Computed values

* SiH₂F_ads → SiH₂_ads + F_ads on silicon-terminated NiSi₂(111): r²SCAN+rVV10//rev-vdW-DF2 (remark: not checked against measurements) reaction energy (each species adsorbed separately) -0.16 eV
* bond scission of adsorbed CH₃CO that gives CH₃C* and O* on rhodium (111): rev-vdW-DF2 (remark: not checked against measurements) reaction energy (each species adsorbed separately) -0.38 eV
* CH₂NHC_ads → CH₂NC_ads + H_ads on silicon-terminated CoSi₂(111): optB88-vdW//rev-vdW-DF2 (remark: not checked against measurements) reaction energy (each species adsorbed separately) 0.37 eV
* amorphous Si2N2O, reaction Si-O + H2O → Si-OH + H-O of one molecule with one Si-O bond, at one 1.67 Å bond picked for a low product, with the attacked Si bonded to 2 O and 2 N, and the leaving O to 2 Si at an angle of 89° to the bond: r²SCAN+rVV10 (remark: this method missed its lab check on reaction energies; a learned potential made the glass; other bonds change too) reaction energy (from the free gas and the empty glass, negative if favourable) -0.92 eV
* the reaction cyclo[CH2CH2CH2CH2CH]* → cyclo[CH2CH2CH2CHCH]* + H* on Ru(10-15): rev-vdW-DF2 (remark: not checked against measurements) reaction energy (each species adsorbed separately) -0.54 eV
* otherwise uncovered silicon (001) surface with 2×1 periodicity, reaction C(CH3)3* → H* + CH2C(CH3)2(g) (β-hydride elimination; the group's β H atom goes to a surface Si atom that is two bonds from its site) at the two atoms of one dimer (Si-C(CH3)3 and Si-H), in-plane supercell area 2.36 nm²: r²SCAN+rVV10 (remark: not checked against measurements; a state with two lone dangling bonds may have a lower, spin-polarized form) reaction energy (to the separated products) 1.72 eV, reaction energy (to the adsorbed products, before desorption) 0.76 eV, desorption energy of the gaseous product 0.96 eV
* the reaction SiC* → C* + Si* on Al-terminated γ-TiAl(110): r²SCAN+rVV10//rev-vdW-DF2 (remark: not checked against measurements; the slab's lower magnetic state isn't used) reaction energy (each species adsorbed separately) 0.52 eV
* porous organosilicate glass (SiCOH) with a CH3:Si ratio of 2:3 (Si₂₇C₁₈O₄₅H₅₄ model), reaction Si-CH3 + HCl → Si-Cl + CH4 of one molecule with one Si-CH3 bond, lowest identified by screening such bonds: r²SCAN+rVV10 (remark: this method missed its lab check on reaction energies; the glass is a bond-switching model) reaction energy (from the free gas and the empty glass, with the by-product removed to the gas, negative if favourable) -1.11 eV